First-principles data

rMS-RPBEl run on SrO2 [Pnma] finished: computed band gap = 3.07 eV
r2SCAN run on tetragonal Sr₄Bi₂Se [I4/mmm] finished: lowest optical phonon at the zone centre (negative if imaginary) = -28.22 cm⁻¹
PBEsol run on CeNi2P2 [I4/mmm], +1.6% biaxial strain in the (100) plane finished: computed band gap = 0.00 eV
LAK run on hexagonal Mg₄RhPdGe₂ [P6̄m2] finished: density of states within about 0.2 eV of the Fermi level = 0.167 states/eV per atom
r2SCAN+SOC run on Ti2PbN [R-3m] finished: density of states within about 0.2 eV of the Fermi level = 0.549 states/eV per atom, mean Fermi velocity = 4.532 10⁵ m/s
rVV10 run on triclinic C₆H₈Al₂O₄ [P1̄] finished: volume = 9.8 Å³/atom
r2SCAN+D3(BJ) run on monoclinic C₆H₄Br₂O₂S [Pc], +1% biaxial strain parallel to (001) finished: longest distance from S to its first shell of neighbours = 1.725 Å, strain normal to the (001) plane = -0.388 %
PBEsol+U run on orthorhombic rubidium ferrate(VI) [Cmcm], antiferromagnetic order between adjacent (001) planes finished: largest spin moment on one atom = 1.450 μB